La2Mg6Ge3 (P-62m); r²SCAN; lanthanum 5d density of states at the Fermi energy per eV per lanthanum atom 0.26; lanthanum 4f density of states at the Fermi energy per eV per lanthanum atom 0.033; germanium 4s density of states at the Fermi energy per eV per germanium atom 0.009; germanium 4p density of states at the Fermi energy per eV per germanium atom 0.070
AgInSnSe4 (I-4); r²SCAN+rVV10; E_f -0.47 eV atom⁻¹
La3Zn4Sn4 (C2/m); r²SCAN; volume 25.0 Å^3/atom
Mg2SeBr2 (R-3m); r²SCAN+rVV10; C11 85.4 GPa; C12 22.3 GPa; C13 9.9 GPa; C33 34.1 GPa; C44 8.5 GPa; C14 -1.5 GPa